Simulation summary

According to r²SCAN+U, clinopyroxene MnGeO3 has an elastic tensor component C44 of 59.6 GPa, an elastic tensor component C55 of 46.6 GPa, an elastic tensor component C66 of 50.1 GPa, an elastic tensor component C15 of 23.6 GPa, an elastic tensor component C25 of 19.5 GPa and an elastic tensor component C35 of 19.7 GPa. According to r²SCAN+rVV10, C7H8Br3N (P21/c) has a m*_DOS (electrons) of 7.3 mₑ, an effective density of states at the conduction band edge at 300 K of 4.9e+20 cm⁻³, a ΔE to next CB of 0.00 eV, a hole effective mass of 18 mₑ, a density-of-states mass m_d* for holes of 11 mₑ and an effective density of states in the valence band at 300 K of 9.5e+20 cm⁻³. At the r²SCAN+rVV10 level, RbAg2IBr2 (P21/m) shows a Br 4p electron count per atom (filled states) of 5.6 and a band center ε_4p − E_VBM of occupied Br states of -1.66 eV. According to r²SCAN+rVV10, C30H22 (P-1) has an electron effective mass m* of 2.50 mₑ. According to r2SCAN, CrMnCoSi (F-43m) has a J_s of 0.50 T and an electron spin polarisation at ε_F of 100 %. According to r²SCAN+rVV10, C14H13N3O2 (P-1) has an energy above the convex hull of 232 meV atom⁻¹, a cohesive energy E_c of 5.06 eV/atom and a volumetric mass density of 1.40 g/cm³. At the r2SCAN level, NiRh3B2 (Ibam) shows a N(E_F) of 0.58 per eV per atom. At the r²SCAN+rVV10 level, AuSbS2 (P-1) shows a mean Bader basin volume V_Bader of Au of 27.2 Å³, a mean Bader basin volume V_Bader of Sb of 24.9 Å³ and a mean Bader basin volume V_Bader of S of 25.0 Å³. According to r2SCAN, Ag3SbO4 (P4122) has an EFG tensor eigenvalue V_zz for Sb of 4.44 ×10²¹ V/m², a (V_xx − V_yy)/V_zz at the Sb site of 0.08, a magnitude of C_Q(Sb) of 58.3 MHz and a highest zero-field quadrupole resonance frequency of the Sb nuclei of 17.5 MHz. At the HSE06 level, Sr11(CN2)2N6 (P42/mnm) shows a calculated direct gap E_g^dir of 1.35 eV and a calculated fundamental gap including spin–orbit effects of 1.35 eV. According to r²SCAN+U, CsNiInF6 (Imma) has a m*_DOS (electrons) of 0.60 mₑ, an effective density of states at the conduction band edge at 300 K of 1.2e+19 cm⁻³, a CB1–CB2 separation within the CBM spin channel of 1.14 eV, a hole effective mass of 5.3 mₑ, a density-of-states mass m_d* for holes of 13 mₑ and an effective density of states in the valence band at 300 K of 1.1e+21 cm⁻³. At the r²SCAN+U level, BiU3O4 (P4/mmm) shows a Bader partial charge averaged over Bi sites of -1.24 e, a Bader partial charge averaged over U sites of 2.21 e and a Bader partial charge averaged over O sites of -1.34 e. At the r2SCAN level, Sr2Ni2Ir (Immm) shows a net μ_spin (SOC) of 0.22 μB per formula unit. According to r2SCAN, MoRh4Ir (Cmmm) has a resistivity × MFP, worst axis of 11.4 ×10⁻¹⁶ Ω m². At the r2SCAN level, SrAuAl6 (P4/mmm) shows a distance between nearest aluminum atoms of 2.61 angstrom, a shortest Au–Al bond length of 2.62 angstrom and a shortest Sr–Al bond length of 3.34 angstrom. According to r2SCAN, Ag5(BF4)2F4 (P-1) has an elastic tensor component C11 of 58.9 GPa, an elastic tensor component C12 of 35.7 GPa, an elastic tensor component C13 of 39.6 GPa, an elastic tensor component C22 of 63.5 GPa, an elastic tensor component C23 of 40.8 GPa and an elastic tensor component C33 of 63.8 GPa.